formula; system; method; remark; result
regular O atom near the a-HfO2/a-InGa3Zn2O8 interface; 5.8 Å into the amorphous HfO2 from interface 1, total charge +1, reaction: O-H → H on another O, sought towards the channel's middle; HISS; "one path at one site in one model; an end point may not be fully relaxed; the reactants have a lower arrangement; not checked against measurements"; "forward reaction barrier 0.35 eV; E_FS − E_IS 0.01 eV"
O_3≡Si• defect near the interface of SiO2 on the polar faces of 4H-SiC; 4.6 Å into the amorphous SiO2 from interface 1, the Si face, (0001), of 4H-SiC against SiO2, total charge 0, reaction: Si• + HCl → Si-Cl + H; r2SCAN; "one path at one site in one model; not checked against measurements"; "forward reaction barrier 0.40 eV; backward barrier 0.58 eV; E_FS − E_IS -0.18 eV"
an Al dangling bond (backed by three N) near the interface of Si3N4 on the polar faces of Al0.25Ga0.75N; 0.7 Å into the Al0.25Ga0.75N from interface 1, the metal face, (0001), of Al0.25Ga0.75N against Si3N4, total charge 0, reaction: Al-H + H′2 → Al-H′ + HH′; HISS; "one path at one site in one model; more than one step, with one saddle converged; not checked against measurements"; "forward reaction barrier 0.93 eV; backward barrier 0.93 eV"
regular zinc–oxygen bond near the interface of amorphous SiO2 deposited on amorphous InGaZnO4 (model 2); 0.1 Å into the amorphous SiO2 from interface 1, total charge 0, reaction: Zn-O + H2O → Zn-OH + H-O; RPBE; "one path at one site in one model; the start is hardly a minimum; no saddle lies above both ends; not checked against measurements"; forward reaction barrier 0.00 eV
Ga DB backed by three N atoms near the interface of Si3N4 with the polar faces of GaN; 0.6 Å into the GaN from interface 1, the Ga face, (0001), of GaN against Si3N4, total charge 0, reaction: Ga-H → bare Ga + H on a nearby anion; r2SCAN; "one path at one site in one model; a route with other bond changes is lower; not checked against measurements"; "forward reaction barrier 2.56 eV; backward barrier 1.30 eV"
near-interface Si dangling bond with two O and one Si back-bonds at SiO2 on Si(001) (model 2); 0.9 Å into the amorphous SiO2 from interface 1, total charge +1, reaction: Si-H + H in a bond of the channel → bare Si + H2; HSE06; "one path at one site in one model; the bonds that change differ from those named; this method missed its lab check"; forward reaction barrier 1.40 eV
As DB (AsGaIn back-bonded) near Al2O3/In0.5Ga0.5As(001) with As termination; 1.4 Å into the In0.5Ga0.5As from interface 2, the lower As-terminated (001) face of In0.5Ga0.5As against Al2O3, total charge +1, reaction: As-H + H in a bond of the channel → bare As + H2; r2SCAN; "one path at one site in one model; the bonds that change differ from those named; more than one step, with one saddle converged; the reactants have a lower arrangement; not checked against measurements"; forward reaction barrier 1.56 eV
a Si dangling bond (backed by two Si and one Ge) near the interface of SiO2 on Si0.5Ge0.5(001) strained to Si; 0.8 Å into the Si0.5Ge0.5 from interface 2, total charge 0, reaction: Si• + H2 → Si-H + H; r2SCAN+rVV10; "one path at one site in one model; the released atom ends up bonded, not free; the same calculation in HSE06 missed its lab check"; forward reaction barrier 1.03 eV
O vacancy near the interface of HfO2/SiO2 on the (001) surface of Si; 0.7 Å into the amorphous SiO2 from interface 1, the upper (001) face of Si against SiO2, total charge 0, reaction: Si-Si + HF → Si-F + H-Si; HSE06; "one path at one site in one model; an end point may not be fully relaxed; the path dips below its start; the reactants have a lower arrangement; not checked against measurements"; "forward reaction barrier 1.16 eV; E_FS − E_IS -1.67 eV"
a-Al2O3/a-InGa3Zn2O8 interface with a nearby oxygen vacancy; 1.3 Å into the amorphous Al2O3 from interface 2, total charge +1, reaction: H in the O vacancy → the vacancy + H on a nearby anion; r2SCAN; "one path at one site in one model; not checked against measurements"; "forward reaction barrier 1.92 eV; backward barrier 0.77 eV; E_FS − E_IS 1.15 eV"
intact Si–O bond near the amorphous HfO2/amorphous SiO2 interface; 1.3 Å into the amorphous SiO2 from interface 1, total charge 0, reaction: Si-O + HF → Si-F + H-O; r2SCAN+rVV10; "one path at one site in one model; an end point may not be fully relaxed; more than one step, with one saddle converged; the path dips below its start; not checked against measurements"; forward reaction barrier 1.29 eV
an O vacancy near the interface of amorphous HfO2 on amorphous InGaZn4O7; 0.2 Å into the amorphous HfO2 from interface 1, total charge 0, reaction: the O vacancy + H2 → 2 H on its cations; r2SCAN; "one path at one site in one model; more than one step, with one saddle converged; not checked against measurements"; "forward reaction barrier 0.39 eV; backward barrier 1.93 eV"
Si dangling bond back-bonded to two O atoms and one Si atom near the SiO2/Si0.75Ge0.25(110) interface (Si0.75Ge0.25 strained to Si); 1.4 Å into the amorphous SiO2 from interface 1, total charge 0, reaction: Si• + NH3 → Si-NH2 + H; r2SCAN; "one path at one site in one model; the released atom ends up bonded, not free; an end point may not be fully relaxed; more than one step, with one saddle converged; not checked against measurements"; forward reaction barrier 0.20 eV
Si• with Ge, O and Si back bonds near the interface of HfO2/SiO2 on Si0.75Ge0.25(001) coherently strained to Si; 0.6 Å into the Si0.75Ge0.25 from interface 1, the upper (001) face of Si0.75Ge0.25 against SiO2, total charge +1, reaction: Si-H + H on an anion → bare Si + H2; HSE06; "one path at one site in one model; the reactants have a lower arrangement; this method missed its lab check"; "forward reaction barrier 0.25 eV; E_FS − E_IS 0.00 eV"
a regular In-O bond near the interface of amorphous Al2O3 on amorphous In3GaZn2O8; 1.7 Å into the amorphous In3GaZn2O8 from interface 1, total charge 0, reaction: among the atoms of In-O + HF, a step that breaks In-O, Zn-O, O-Al and O-H and forms Ga-F, In-O, In-O and O-H; HSE06; "one path at one site in one model; a more direct path may be much lower; not checked against measurements"; "forward reaction barrier 0.70 eV; backward barrier 1.57 eV"
an O vacancy near the interface of orthorhombic Hf0.5Zr0.5O2(100) on amorphous SiO2; 0.7 Å into the orthorhombic Hf0.5Zr0.5O2 from interface 1, total charge +2, reaction: H in the O vacancy + H on a nearby anion → the vacancy + H2; HSE06; "one path at one site in one model; not checked against measurements"; "forward reaction barrier 1.12 eV; backward barrier 0.26 eV; E_FS − E_IS 0.86 eV"
N vacancy near the interface of a SiO2 layer on the polar faces of GaN; 1.3 Å into the GaN from interface 1, the Ga face, (0001), of GaN against SiO2, total charge +1, reaction: the N vacancy + H2 → 2 H on its cations; HSE06; "one path at one site in one model; not checked against measurements"; "forward reaction barrier 1.34 eV; backward barrier 1.92 eV; E_FS − E_IS -0.59 eV"
an O vacancy near the interface of amorphous Al2O3 on β-Ga2O3(-201); 3.1 Å into the amorphous Al2O3 from interface 1, total charge +1, reaction: H in the O vacancy → the vacancy + H on a nearby anion; HSE06; "one path at one site in one model; the reactants have a lower arrangement; not checked against measurements"; "forward reaction barrier 2.83 eV; E_FS − E_IS 2.64 eV"
Si dangling bond with two N and one O back bonds near the Si(001)/Si2N2O interface; 3.5 Å into the amorphous Si2N2O from interface 1, total charge 0, reaction: Si-H + HF → Si-F + H2; r2SCAN+rVV10; "one path at one site in one model; not checked against measurements"; forward reaction barrier 1.42 eV
•N≡Ga3 center near the interface of HfO2 on GaN(0001); 1.1 Å into the GaN from interface 2, the N face, (000-1), of GaN against HfO2, total charge 0, reaction: N• + H2 → N-H + H; r2SCAN; "one path at one site in one model; the start is hardly a minimum; the released atom ends up bonded, not free; not checked against measurements"; "forward reaction barrier 0.01 eV; E_FS − E_IS -0.95 eV"
a Si dangling bond (backed by two Si and one O) near the interface of HfO2 on Si(001); 0.6 Å into the Si from interface 2, the lower (001) face of Si against HfO2, total charge 0, reaction: Si-H + H′2 → Si-H′ + HH′; HISS; "one path at one site in one model; the reactants have a lower arrangement; the same calculation in HSE06 missed its lab check"; forward reaction barrier 1.84 eV
an N dangling bond (backed by two Si) near the interface of Si3N4 on Si(001); 1.6 Å into the amorphous Si3N4 from interface 1, total charge 0, reaction: N-H + H′2 → N-H′ + HH′; RPBE; "one path at one site in one model; more than one step, with one saddle converged; not checked against measurements"; "forward reaction barrier 2.09 eV; backward barrier 2.09 eV"
O vacancy near the interface of an amorphous Al2O3 layer on a WSe2 monolayer; 1.7 Å into the amorphous Al2O3 from interface 1, total charge +1, reaction: H in the O vacancy → the vacancy + H on a nearby anion; HISS; "one path at one site in one model; may include a change elsewhere in the stack; not checked against measurements"; "forward reaction barrier 1.60 eV; backward barrier 1.29 eV; E_FS − E_IS 0.31 eV"
Si dangling bond with two N and one O back bonds near the Si(001)/Si4O5N2 interface; 4.1 Å into the amorphous Si4O5N2 from interface 1, total charge 0, reaction: Si-F + H2O → Si-OH + HF; HISS; "one path at one site in one model; an end point may not be fully relaxed; not checked against measurements"; forward reaction barrier 1.82 eV
an O vacancy near the interface of GeO2 on Ge(001); 1.9 Å into the amorphous GeO2 from interface 1, total charge 0, reaction: Ge-Ge + H2 → Ge-H + H-Ge; HISS; "one path at one site in one model; may include a change elsewhere in the stack; not checked against measurements"; "forward reaction barrier 2.55 eV; backward barrier 2.20 eV; E_FS − E_IS 0.35 eV"
dangling orbital on arsenic coordinated by two Ga and one Al in the vicinity of the interface that Al2O3 forms with the As-terminated (001) surface of GaAs; 1.0 Å into the GaAs from interface 2, the lower As-terminated (001) face of GaAs against Al2O3, total charge 0, reaction: As• + H2O → As-OH + H; RPBE; "one path at one site in one model; the released atom ends up bonded, not free; an end point may not be fully relaxed; more than one step, with one saddle converged; the path dips below its start; the reactants have a lower arrangement; not checked against measurements"; forward reaction barrier 1.13 eV